Task: estimate the DFT-HSE06 result for ordered Sr0.5Ca0.5ZnCl4 [I-4, No. 82].
Answer: cell volume per atom 24.8 Å^3/atom

Q: What does DFT-r2SCAN give for Pb4ZnCuO6 [C2/m]?
A: The max. atomic spin moment ms is 0.546 μB.

Task: estimate the DFT-PBEsol result for Ba3NiO4 [R-3c, No. 167] (uniaxial strain ∥ [11-20]: +2.4%).
Answer: lowest optical-branch frequency at the BZ center (negative for an imaginary mode) 59.01 cm⁻¹

Task: estimate the DFT-r2SCAN result for Mn4Pd3Ni [P4/mmm].
Answer: lowest optical-branch frequency at the BZ center (negative for an imaginary mode) 76.36 cm⁻¹

Task: estimate the revPBE0 result for Ba3Hf2O7 [I4/mmm, No. 139].
Answer: lowest optical-branch frequency at the BZ center (negative for an imaginary mode) 63.19 cm⁻¹

Task: estimate the DFT (LDA) result for Sn4S5 [I4/m].
Answer: bulk elastic modulus 55 GPa

Q: What does MS1 give for Hg5ZnS5Te [Cm] (remark: doubtful: the gap is so narrow that the bands may be crossed or inverted)?
A: The calculated Eg (direct) is 0.098 eV.

Q: What does rVV10 give for Pt2S3Se3Zr [P3m1, No. 156]?
A: The lowest optical-branch frequency at the BZ center (negative for an imaginary mode) is 27.24 cm⁻¹.